First-principles data

| compound | symmetry | system | theory | theoretical band gap [eV] | experimental value |
|---|---|---|---|---|---|
| SnPbS2 | No. 123 | - | HSEsol | 0.26 | SnPbS2 (Pnma): optical gap = 1.05 eV |
| MgHgCd2Te4 | I-4 | - | GGA-PBEsol | 0.67 | - |
| ordered Al0.25Ga0.75 | No. 221 | - | r2SCAN meta-GGA | 0.00 | - |
| GeCSi6 | Cm | (010) surface, 7.3 Å film | DFT-LDA | 0.00 | - |
| Bi6Te6SeS2 | - | sheet | DFT-LDA | 0.79 | - |
| Ge2STe | Cm | (010) surface, 4.0 Å film | HSE06@PBE | 1.68 | - |
| TiW | No. 65 | - | GGA-PBE | 0.00 | - |
| monoclinic Cr3Te4 | - | (110) facet, 3.7 Å thin film | GGA-PBE | 0.00 | - |